Computed values

crystal; space group; case; functional; remark; result
Sc2PS; R-3m; -; r²SCAN; -; "spin polarization of the current (negative for minority spin) 0.00 %; smallest principal plasma frequency 4.65 eV; maximum directional plasma frequency ω_p,max 5.11 eV; ρλ product 14.2 10⁻¹⁶ Ω m²; best-axis ρλ product 13.6 10⁻¹⁶ Ω m²; ρ × λ (worst-case axis) 15.6 10⁻¹⁶ Ω m²"
Mo3HfO8; P6_3mc, hexagonal; compare: mixture; PBEsol against the same mixture relaxed again; -; ΔE vs. competing-phase mixture (PBEsol) 106 meV atom⁻¹
RhAlMgO4; Imma, orthorhombic; temperature: 300, grain: 20; Boltzmann equation in r2SCAN; -; "directionally averaged lattice thermal conductivity κ_L at 300 K from the r2SCAN phonon BTE 55.12 W/mK; lowest principal lattice thermal conductivity at 300 K from the phonon Boltzmann equation with r2SCAN force constants 44.07 W/mK; ratio of largest to smallest principal lattice thermal conductivity at 300 K from the phonon Boltzmann equation at the r²SCAN level 1.58; mean relative phonon linewidth at 300 K (BTE, r2SCAN) 0.43 %; wave-like tunneling fraction of the lattice thermal conductivity at 300 K from the Boltzmann transport equation with r2SCAN 0.66 %; isotropically averaged lattice contribution to the thermal conductivity for a crystallite size of 20 nm at 300 K (DFT, r2SCAN) 11.4 W/mK"
Rh2Sn3S3; R-3; (10-11) surface; r2SCAN+rVV10; may be polar; surface energy γ 1.13 J/m2
HgCuAgGeTe4; I-4, tetragonal; (112) surface; r²SCAN; -; surface energy γ 0.34 J/m2
AlBeAsPo; R3m, rhombohedral; temperature: 300; HSE; -; "κ_L along the highest-κ_L direction (BTE, HSE06, 300 K) 55.49 W/mK; average isotopically pure lattice thermal conductivity at 300 K (BTE, HSE06) 49.28 W/mK; τ_4ph⁻¹/τ_tot⁻¹ for heat-carrying phonons at T = 300 K (HSE06, Boltzmann equation) 11.0 %; thermal-conductivity-weighted median phonon mean free path at 300 K from HSE06 BTE calculations 208.6 nm; lattice thermal conductivity along the a axis at 300 K from the Boltzmann transport equation with HSE06 55.49 W/mK; lattice thermal conductivity along the b axis at 300 K from the Boltzmann transport equation with HSE06 55.49 W/mK"
Li2Ti4O9; P21/m; -; HSE; -; calculated E_gap 4.88 eV
Al4GeSiAs4; R3m; -; HSE; -; "calculated smallest valence-to-conduction band separation at the same k-point 1.30 eV; density 3.73 g/cm³; decomposition energy (negative if stable) 24 meV atom⁻¹"